Computed values

Within DFT (r2SCAN), an In atom (bonded to 6 O; 2.74 Å from the defect) at interstitial H (charge +1; as a hydroxyl; nearest metals Zn at 2.4 Å, Ga at 2.4 Å, In at 2.7 Å, Zn at 3.1 Å and In at 3.1 Å) in amorphous InGaZnO_x (In/Ga/Zn molar ratio 1/3/2) (remark: such values missed their lab check, which had only other elements; a learned potential made the glass) is found to have a ¹¹⁵In quadrupole coupling C_Q (eQV_zz/h) of -208 MHz and an EFG asymmetry parameter η of 0.66.
An In atom (bonded to 5 O and 1 H; to 6 O without the defect; 2.03 Å from the defect) at an O vacancy holding one H (charge +1; as H on metal; the missing O was bonded to 3 In and 1 Ga; nearest metals Ga at 1.7 Å, In at 2.2 Å, In at 2.5 Å, Ga at 3.3 Å and In at 3.4 Å) in amorphous oxide of In and Ga in the atomic ratio 3:1 was studied in LAK on r2SCAN geometries (remark: such values missed their lab check, which had only other elements; a learned potential made the glass), where its ¹¹⁵In quadrupole coupling C_Q (eQV_zz/h) equals 147 MHz.
Within DFT (r2SCAN), an In atom (bonded to 6 O at 2.12 to 2.24 Å) in low-density non-crystalline InGaZnO4 (mass density 5.53 g/cm³) (defect-free quenched configuration #3) (remark: such values missed their lab check, which had only other elements; a learned potential made the glass) is found to have a ¹¹⁵In quadrupole coupling C_Q (eQV_zz/h) of -120 MHz and an EFG asymmetry parameter η of 0.70.
Within DFT (r2SCAN), an In atom (bonded to 6 O at 2.08 to 2.35 Å) in amorphous InGaZnO_x (In/Ga/Zn molar ratio 2/2/1) (defect-free quenched configuration #2) (remark: such values missed their lab check, which had only other elements; a learned potential made the glass; the sign means little, as η is near 1) is found to have a ¹¹⁵In quadrupole coupling C_Q (eQV_zz/h) of -187 MHz and an EFG asymmetry parameter η of 0.90.
An In atom (bonded to 5 O at 2.10 to 2.19 Å) in amorphous InGaZnO_x (In/Ga/Zn molar ratio 10/1/1) (defect-free quenched configuration #3) was studied in r2SCAN with semicore states (remark: such values missed their lab check, which had only other elements; a learned potential made the glass), where its ¹¹⁵In quadrupole coupling C_Q (eQV_zz/h) equals 104 MHz.
An In atom (bonded to 5 O; 3.97 Å from the defect) at an O vacancy holding two H (charge +2; as one H on metal and a hydroxyl; the missing O was bonded to 4 In; nearest metals In at 1.9 Å, In at 2.2 Å, In at 2.3 Å, In at 2.3 Å and Zn at 3.5 Å) in amorphous In-Zn oxide (In:Zn = 1:1) was studied in DFT (r2SCAN) (remark: such values missed their lab check, which had only other elements; a learned potential made the glass), where its ¹¹⁵In quadrupole coupling C_Q (eQV_zz/h) equals 210 MHz and its EFG asymmetry parameter η equals 0.26.
Within r2SCAN with semicore states, an In atom (bonded to 6 O at 2.09 to 2.31 Å) in amorphous In-Ga-Zn oxide (In:Ga:Zn = 2:1:2) (defect-free, quenched sample 1) (remark: such values missed their lab check, which had only other elements; a learned potential made the glass) is found to have a ¹¹⁵In quadrupole coupling C_Q (eQV_zz/h) of 181 MHz.
Within DFT (r2SCAN), an In atom (bonded to 5 O and 1 H; to 6 O without the defect; 2.13 Å from the defect) at an O vacancy holding one H (charge +1; as H on metal; the missing O was bonded to 4 In; nearest metals In at 2.2 Å, In at 2.3 Å, In at 2.4 Å, In at 2.5 Å and In at 3.7 Å) in amorphous oxide of In and Ga in the atomic ratio 1:1 (remark: such values missed their lab check, which had only other elements; a learned potential made the glass) is found to have a ¹¹⁵In quadrupole coupling C_Q (eQV_zz/h) of -271 MHz and an EFG asymmetry parameter η of 0.89.
Within HSE06 on r2SCAN geometries, an In atom (bonded to 6 O at 2.06 to 2.39 Å) in amorphous InGaZnO_x (In/Ga/Zn molar ratio 4/1/1) (defect-free quenched configuration #2) (remark: such values missed their lab check, which had only other elements; a learned potential made the glass) is found to have a ¹¹⁵In quadrupole coupling C_Q (eQV_zz/h) of -180 MHz.
An In atom (bonded to 6 O at 2.11 to 2.38 Å) in amorphous oxide of In and Ga in the atomic ratio 1:2 (defect-free quenched configuration #2) was studied in HSE06 on r2SCAN geometries (remark: such values missed their lab check, which had only other elements; a learned potential made the glass; the sign means little, as η is near 1), where its ¹¹⁵In quadrupole coupling C_Q (eQV_zz/h) equals -173 MHz.
An In atom (bonded to 6 O; 3.71 Å from the defect) at interstitial H (charge -1; as H on metal; nearest metals Zn at 1.7 Å, Zn at 1.9 Å, In at 2.2 Å, Zn at 2.7 Å and Ga at 3.5 Å) in amorphous In-Ga-Zn oxide (In:Ga:Zn = 1:1:2) was studied in HSE06 on r2SCAN geometries (remark: such values missed their lab check, which had only other elements; a learned potential made the glass; usually not the lowest form at this charge), where its ¹¹⁵In quadrupole coupling C_Q (eQV_zz/h) equals 198 MHz.
Within HSE06 on r2SCAN geometries, an In atom (bonded to 5 O; to 6 O without the defect; 2.45 Å from the defect) at an O vacancy (charge 0; the missing O was bonded to 2 In and 1 Ga; nearest metals Ga at 1.5 Å, In at 1.8 Å, In at 2.5 Å, Ga at 3.4 Å and Zn at 3.5 Å) in amorphous InGaZnO_x (In/Ga/Zn molar ratio 3/1/2) (remark: such values missed their lab check, which had only other elements; a learned potential made the glass) is found to have a ¹¹⁵In quadrupole coupling C_Q (eQV_zz/h) of -233 MHz.
Within DFT (r2SCAN), an In atom (bonded to 5 O; 2.55 Å from the defect) at interstitial H (charge -1; as a hydroxyl; nearest metals In at 2.6 Å, In at 2.7 Å, In at 2.9 Å, In at 2.9 Å and Ga at 3.2 Å) in amorphous In-Ga-Zn oxide (In:Ga:Zn = 3:2:1) (remark: such values missed their lab check, which had only other elements; a learned potential made the glass; it may ionize in a larger cell; metals trap two of the electrons, and in HSE06 such forms are almost never as stable as charge +1; the sign means little, as η is near 1) is found to have a ¹¹⁵In quadrupole coupling C_Q (eQV_zz/h) of 132 MHz and an EFG asymmetry parameter η of 0.97.
Within HSE06 on r2SCAN geometries, an In atom (bonded to 5 O; to 6 O without the defect; 3.44 Å from the defect) at interstitial H (charge +1; as a hydroxyl; nearest metals In at 2.4 Å, In at 2.4 Å, In at 2.8 Å, In at 2.9 Å and In at 3.3 Å) in amorphous-phase In2O3 (remark: such values missed their lab check, which had only other elements; a learned potential made the glass) is found to have a ¹¹⁵In quadrupole coupling C_Q (eQV_zz/h) of 380 MHz.
Within LAK on r2SCAN geometries, an In atom (bonded to 5 O; to 6 O without the defect; 2.64 Å from the defect) at an O vacancy (charge +2; the missing O was bonded to 3 In; nearest metals In at 2.2 Å, In at 2.4 Å, In at 2.6 Å, In at 3.2 Å and Zn at 3.3 Å) in amorphous In-Zn oxide (In:Zn = 2:1) (remark: such values missed their lab check, which had only other elements; a learned potential made the glass; the sign means little, as η is near 1) is found to have a ¹¹⁵In quadrupole coupling C_Q (eQV_zz/h) of -196 MHz.
Within HSE06 on r2SCAN geometries, an In atom (bonded to 5 O; 3.73 Å from the defect) at an O vacancy (charge +2; the missing O was bonded to 1 In and 3 Ga; nearest metals In at 2.0 Å, Ga at 2.2 Å, Ga at 2.4 Å, Ga at 2.8 Å and Ga at 3.3 Å) in amorphous oxide of In and Ga in the atomic ratio 1:5 (remark: such values missed their lab check, which had only other elements; a learned potential made the glass; includes a lasting rearrangement of the glass) is found to have a ¹¹⁵In quadrupole coupling C_Q (eQV_zz/h) of 150 MHz.